ωB97M-V//PBE0-D3(BJ) predicts that the gas-phase reaction SbH2(iBu) → SbH + isobutane (remark: not checked against measurements) has a ΔH_rxn at 298 K of 61.2 kJ mol⁻¹, a reaction Gibbs free energy at 298 K and 1 bar of 23 kJ mol⁻¹, a reaction Gibbs free energy at 500 K and 1 bar of -4 kJ mol⁻¹ and a reaction Gibbs free energy at 700 K and 1 bar of -31 kJ mol⁻¹.
binary-encounter-Bethe (BEB) theory on Hartree-Fock orbitals with an ωB97M-V threshold predicts that gaseous SiCl(NH2) (name: amidochlorosilicon) (remark: not checked against measurements) has a total electron ionization cross section at 70 eV of 8.90 Å², a total electron ionization cross section at 100 eV of 8.47 Å², a total electron ionization cross section at 200 eV of 6.51 Å², a total electron ionization cross section at 500 eV of 3.72 Å² and a total electron ionization cross section at 1000 eV of 2.23 Å².
rev-vdW-DF2 gives the band of the bend of OH bonded to two Hf (the 2nd highest in wavenumber of 4 such; one mode per cell) at the reacting site after the step O-H* + SiMe3(NMe2) → O-SiMe3* + HNMe2 on hydroxylated monoclinic HfO2(-111) with terminal and bridging OH densities of 2.3 and 2.3 nm⁻² respectively (A_cell = 1.3 nm²) (remark: not checked against measurements; the product may have lower forms) an out-of-plane IR intensity per cell of 35 km/mol.
DFT (r2SCAN) predicts that fluorine incorporated in place of oxygen in an amorphous oxide of In, Ga and Zn in the atomic ratio 1:2:1 (O site, original bond lengths 1.99 Å (Zn), 2.16 Å (In), 2.18 Å (Ga), 2.23 Å (In)) (remark: a learned potential made the glass; not checked against measurements; one site in one model) has a ΔE for filling V_O with ½F2 (q = 0 → +1, EF = E_CBM, negative if favorable) of -5.00 eV and a ΔE for filling V_O with ½F2 (q = +2 → +1, EF = E_CBM, negative if favorable) of -5.35 eV.
ωB97M-V//ωB97X-D3(BJ) predicts that the gas-phase dissociative ionization e⁻ + CH2FCH2 → C2H4⁺ + F + 2 e⁻ (parent molecule: 2-fluoroethyl radical) (remark: not checked against measurements) has a thermodynamic energy threshold E_thr at 0 K of 12.25 eV.
r2SCAN ΔSCF on HSE06 geometries gives an O atom (bonded to 3 Zr at 2.08 to 2.31 Å; 5.2 Å from the defect's centre; 4.5 Å into the amorphous ZrO2 from the interface) at an O vacancy (charge +1; spin moment 1 μB; 1.7 Å into the amorphous ZrO2 from the interface) in a stack of a-ZrO2/a-Al2O3 stack (remark: atoms' shifts narrowly missed their lab check; one small model of the interface; the mean of any spin-split line; includes a wider rearrangement of the stack; the carrier is trapped on other atoms nearby) a change in the same atom's O 1s binding energy on introducing the defect of 0.57 eV.
transition-state theory on r2SCAN+rVV10 gives the reaction HfCp(NMe2)3 → Hf(C5H5)(NMe2)2* + NMe2* (HfCp(NMe2)3 = (cyclopentadienyl)tris(dimethylamido)hafnium) at a full inhibitor layer of butylamine (bound by BuNH2 → C4H10N* + ½ H2; 6.1 per nm²) on clean (110) facet of W (1.48 nm² surface unit cell, gas-phase pressure of 10 Pa) (remark: not checked against measurements; a surface atom is drawn up, over an unknown barrier; from a constrained structure, not a true saddle; with estimated vibrations) a log10 of the forward prefactor in s⁻¹ at 250 °C, with the adsorbed state as the initial state of 8.2 and a log10(k/s⁻¹) from the adsorbed state at 250 °C of -93.3.
r2SCAN+rVV10 predicts that the reaction MoO2Cl2 → MoO2Cl* + Cl* at a full inhibitor layer of pivalic acid (bound by tBuCOOH → C5H9O2* + ½ H2; 3.9 per nm²) on bare TiN(100) slab (slab cell with a surface area of 1.78 nm²) (remark: not checked against measurements; its electronic state is in doubt; the adsorbed precursor is ionized, so this holds only at about one per cell; the reference layer relaxed to a lower form) has an activation energy from the adsorbed state of 1.78 eV.